DFT results

We ran RPBE on a terminal O with a dangling bond, attached to one Si, near the interface of SiO<sub>2</sub> on Si(001) in model 3 (5.3 Å into the amorphous SiO2 from interface 1, total charge 0, reaction: O-H + H′2 → O-H′ + HH′) (remark: one path at one site in one model; the products have a lower arrangement; the same calculation in HSE06 missed its lab check) and found that its activation energy of the reverse reaction is 2.79 eV and its reaction energy is -0.18 eV. We ran RPBE//r2SCAN+rVV10 on the etch step (*O)2Si(OH)2 + H2O(g) → (*O)Si(OH)3 + *OH (H2O breaking the Si-O back bond) on a-SiO<sub>2</sub>, surface OH number density = 4.1 per nm² (at a site where one Si atom starts bonded to O at 1.60, O at 1.63, O at 1.64, O at 1.64 Å, 1.45 nm² cell) (remark: r2SCAN+rVV10 missed its lab check on barriers; a higher saddle may lie on the way; one patch of a glass that a learned potential made; one site of one small amorphous model; the surface is metastable, as it has a lower form) and found that its E<sub>a</sub>,rev is 0.93 eV. We ran RPBE//r2SCAN+rVV10 on the etch step (*Si)2(*SiCl)Si• + Cl2(g) → (*Si)2(*SiCl)SiCl + Cl(g) (the dangling bond taking Cl from Cl2) on Cl/Si(100)-(2×1) with Cl-Si-Si-Cl dimers (1.18 nm² cell) (remark: r2SCAN+rVV10 missed its lab check on barriers; a higher saddle may lie on the way; a state is metallic, and so sensitive to the k-mesh; semilocal DFT tends to lower or remove radicals' barriers; the by-product is still bonded) and found that its E(TS) − E(adsorbed products) is 2.18 eV and its overall activation energy (maximum energy rise from any state to any later state, desorption included) is 0.51 eV. When a Si dangling bond (backed by three C) near the interface of nitrided SiO2 on the polar faces of 4H-SiC (0.7 Å into the 4H-SiC from interface 1, the Si face, (0001), of 4H-SiC against nitrided SiO2, total charge 0, reaction: Si• + NH3 → Si-NH2 + H) is calculated with RPBE (remark: one path at one site in one model; the bonds that change differ from those named; not checked against measurements), the activation energy of the reverse reaction is 0.03 eV. We ran HSE06-D3(BJ)//r2SCAN+rVV10 with a ωB97M-V cluster correction on the etch step (*N)2(*NH)SiCl + H2O(g) → (*N)2SiCl(OH)···*NH2 (H2O adding across the Si-N back bond (to *NH)) on β-Si3N4(0001) with 6.0 Cl and 6.0 NH per nm² (1.50 nm² cell) (remark: r2SCAN+rVV10 missed its lab check on barriers; other bonds change too; the product isn't quite the equation's) and found that its activation energy of the reverse reaction is 1.57 eV. We ran RPBE on a Si3≡Si• dangling bond near the HfO<sub>2</sub>/Si(001) interface (0.7 Å into the Si from interface 2, the lower (001) face of Si against HfO2, total charge 0, reaction: Si-H → H in one of that atom's back bonds) (remark: one path at one site in one model; the end is hardly a minimum; the products have a lower arrangement; the same calculation in HSE06 missed its lab check) and found that its activation energy of the reverse reaction is 0.00 eV and its reaction energy is 1.15 eV.